DFT (PBEsol) predicts that the (11-20) surface of VSn2 in P6422 (11.3 Å film) (remark: doubtful) has a workfunction of 4.10 eV.
r2SCAN meta-GGA predicts that Ba4CoTaO8 in Cmmm has a unit-cell parameter a of 5.826 angstrom, a unit-cell edge length b of 13.11 angstrom and a lattice parameter c of 5.812 angstrom.
HSE06 hybrid DFT predicts that a (0001) slab of Co$_{2}$Se$_{3}$ (dicobalt triselenide) (about 10 Å thick, with Mn for the outermost Co) (remark: doubtful: the cells may differ in a second way, such as a distortion that only some of them made, so their differences needn't come from the stated change) has a workfunction of 5.60 eV.
DFT (PBEsol) gives Eu$_{2}$Zn$_{4}$Si$_{3}$Ge in #38 an average distance from Ge to its 5 nearest neighbors of 2.514 angstrom.
r2SCAN meta-GGA predicts that the half-Heusler HoPdBi(110) surface (4.7 Å film) has a surface energy per unit area of 0.79 J/m^2.
r2SCAN meta-GGA predicts that the AlGeP(11$\bar{2}$0) surface in #156 (9.8 Å film) has a calculated energy gap of 0.57 eV.
r²SCAN+D3(BJ) predicts that the neutral S vacancy in Pt$_{2}$SSe$_{3}$ in #156 (24-atom cell) has a DOS near E$_{F}$ (about ±0.4 eV) of 0.270 states/eV per atom.
PET-MAD-S 1.6 (machine-learned potential) gives TaMo8 in I4/mmm a Hill-averaged shear modulus G$_{H}$ of 98.81 GPa, a modulus of elasticity (Hill average) of 250.3 GPa, an elastic modulus C$_{11}$ of 313.9 GPa, an elastic modulus C$_{12}$ of 113.3 GPa, an elastic modulus C$_{13}$ of 108.5 GPa and an elastic modulus C$_{33}$ of 320.2 GPa.
SG4 gives a neutral Zn vacancy (site 3 of 3) in Ca2Zn4InGa3 in P-4m2 (30-atom cell) a DOS near E$_{F}$ (about ±0.4 eV) of 0.372 states/eV per atom.
HSE06 hybrid DFT predicts that neutral H in an interstitial position in Zr$_{6}$ZnSb$_{2}$ in #157 (27-atom cell, from the pure elements) (remark: doubtful: it includes the strain energy of another functional's geometry) has a formation enthalpy of -0.80 eV.
r²SCAN+SOC gives a neutral Ca-on-Pd antisite (site 2 of 3) in Ca2Pd4InSb3 in P-4m2 (30-atom cell, from the pure elements) (remark: doubtful: it includes the strain energy of another functional's geometry) a formation enthalpy of 0.25 eV.
r2SCAN meta-GGA predicts that Co on the Pd site (12-fold site) in Pd$_{5}$HgAs in #123 (1 in 20) has a net spin magnetisation per cell of 2.017 Bohr magnetons and a max. atomic spin moment m$_{s}$ of 2.071 Bohr magnetons.
DFT (PBEsol) predicts that TiMoAl$_{4}$ in #74 has a formation energy from the elements of -0.30 eV atom⁻¹.
PBEsol+DMFT predicts that Zr2Ir2FeNiAl2 in P-4m2 has a highest long-lived on-site d-electron moment in the paramagnetic (PM) phase of 0.544 Bohr magnetons, a largest unscreened (instantaneous) d-shell local moment of 1.744 Bohr magnetons and a mass enhancement factor of 1.486.
PET-OMat-S (machine-learned potential) predicts that the RuRh$_{8}$(100) surface in #139 (4.0 Å film) has a surface energy per unit area of 2.33 J/m^2.
HSE06 hybrid DFT gives the (11-20) surface of Mg4Ag3Ge in R-3m (9.3 Å film) a workfunction of 4.02 eV.
DFT (PBEsol) gives a neutral Pt-on-Ni antisite in CoPt$_{9}$Ni$_{2}$ in #123 (48-atom cell) a mean radial shift ⟨Δr⟩ of the defect's first neighbours (negative if inward) of 0.038 angstrom and a maximum host-atom displacement of 0.040 angstrom.
DFT (PBEsol) predicts that a neutral B interstitial in CaFeB in P4/nmm (24-atom cell, from the pure elements) has a formation enthalpy of 1.25 eV.
r2SCAN meta-GGA gives Ag on the Mg site (12-fold site) in Mg$_{2}$Rh in #189 (1 in 18) a unit-cell parameter a of 7.474 angstrom, a lattice parameter c of 3.104 angstrom, an average nearest-neighbor distance at the 12-coordinate dopant site of 2.885 angstrom and a change in cell volume per atom of -0.531 %.
DFT (PBEsol) predicts that Se substituting for Ag in orthorhombic AgCNS in Pnnm (1 in 8) has a unit-cell parameter a of 7.323 angstrom, a unit-cell edge length b of 10.94 angstrom, a lattice parameter c of 3.913 angstrom, a d$_{avg}$ (doped site to nearest atom) of 1.808 angstrom and a change in cell volume per atom of -0.914 %.
LC-ωPBE predicts that Ta$_{2}$S$_{5}$ in #15 has a calculated energy gap of 5.36 eV.
HSE06 hybrid DFT predicts that the neutral Al vacancy (next to 3 N) in Al$_{5}$N$_{4}$As in #8 (30-atom cell, from the pure elements) (remark: doubtful: it includes the strain energy of another functional's geometry) has a formation enthalpy of 5.07 eV.
r2SCAN meta-GGA gives BaTiPt in #129 a DOS near E$_{F}$ (about ±0.4 eV) of 1.082 states/eV per atom.
HSE06 hybrid DFT gives the V$_{4}$W(0001) surface in #166 (13.0 Å film) a workfunction of 3.94 eV.